DFT-PBE run on LaH₂F (P6/mmm), +1% [11-20] uniaxial strain finished: energy relative to the unstrained cell = 0.510 meV/atom, uniaxial stress, positive in tension = 0.887 GPa
rigid-ion Morse (force field) run on Al₄SnO₈ (C2/m), -0.75% biaxial strain parallel to (001) finished: energy relative to the unstrained cell = 1.357 meV/atom, mean in-plane stress, positive in tension = -2.851 GPa
PET-OMat-S+D3(BJ) (machine-learned potential) run on ScCl₃ (scandium trichloride) (R-3), +4.5% biaxial strain parallel to (0001) finished: energy relative to the unstrained cell = 17.96 meV/atom, mean in-plane stress, positive in tension = 2.325 GPa
GFN1-xTB (tight binding) run on NaMo₃Se₃ (P6₃/m), -1.5% biaxial (11-20) strain at constant perpendicular cell length finished: energy relative to the unstrained cell = 5.217 meV/atom, mean in-plane stress, positive in tension = -3.074 GPa
SevenNet-0 (machine-learned potential) run on alpha-LiAlO2 (R-3m), -1% biaxial strain in the (0001) plane finished: energy relative to the unstrained cell = 2.264 meV/atom, mean in-plane stress, positive in tension = -4.469 GPa
rigid-ion Morse (force field) run on TiSi2O6 (C222), -1.5% biaxial strain in the (001) plane finished: energy relative to the unstrained cell = 2.615 meV/atom, mean in-plane stress, positive in tension = -1.809 GPa
SevenNet-l3i5 (machine-learned potential) run on Li₂NiAlO₄ (C2/m), -0.75% biaxial strain parallel to (001) finished: energy relative to the unstrained cell = 0.671 meV/atom, mean in-plane stress, positive in tension = -1.717 GPa
MACE-MPA-0 (machine-learned potential) run on SnGeTi2O8 (Pmmm), +1.6% uniaxial strain along [001] finished: energy relative to the unstrained cell = 2.939 meV/atom, uniaxial stress, positive in tension = 5.264 GPa
PET-OMAD-S (machine-learned potential) run on BaCaSi4 (P2/m), +2% uniaxial strain along [010] finished: energy relative to the unstrained cell = 1.606 meV/atom, uniaxial stress, positive in tension = 1.094 GPa
PET-OMAD-S (machine-learned potential) run on Hf₅TiN₆ (P4/mmm), +1% [100] uniaxial strain finished: energy relative to the unstrained cell = 1.174 meV/atom, uniaxial stress, positive in tension = 3.417 GPa
GFN1-xTB (tight binding) run on LiAg₃Cl₄ (P-43m), -2% biaxial strain parallel to (001) finished: energy relative to the unstrained cell = 1.013 meV/atom, mean in-plane stress, positive in tension = -0.324 GPa
MEAM (force field) run on FeCoNi (P3m1), +3.6% shear strain between [0001] and [1-100] finished: energy relative to the unstrained cell = 2.841 meV/atom, shear stress = 2.178 GPa